At the PET-OMat-S (machine-learned potential) level, In5GaAs2Sb4 (space group Cm, no. 8) shows an elastic Debye temperature of 208.7 K.

At the PBEsol level, CaCu2Al (space group R-3m, no. 166) shows an elastic Debye temperature of 353.6 K.

According to r²SCAN, CaPdAs (space group P-6m2, no. 187) has an elastic Debye temperature of 268.4 K.

According to PBEsol, LaTlSe2 (space group R-3m) has an elastic Debye temperature of 186.5 K.

At the PBEsol level, LiAgIn2Se4 (space group I-4) shows an elastic Debye temperature of 182.3 K.

According to r²SCAN, IrPd2 (space group I4/mmm, no. 139) has an elastic Debye temperature of 330.7 K.

According to BEEF-vdW, LiYbSe2 (space group R-3m, no. 166) has an elastic Debye temperature of 246.4 K.

At the r²SCAN level, MgAgZn2Te4 (space group Ama2, no. 40) (at the lattice parameters of MgAgZn2Se4) shows an elastic Debye temperature of 198.3 K.

According to PBEsol, RuIn2 (space group P4/mmm, no. 123) has an elastic Debye temperature of 317.7 K.

At the PBEsol level, Mg5Ag6Al (space group Immm, no. 71) shows an elastic Debye temperature of 295.2 K.

At the r²SCAN level, Rb6O2ClBr (space group Cmmm, no. 65) shows an elastic Debye temperature of 167.2 K.

At the r²SCAN level, Sc3Ni4Zn2 (space group C2/m, no. 12) (at the lattice parameters of Sc3Pd4Zn2) shows an elastic Debye temperature of 271.1 K.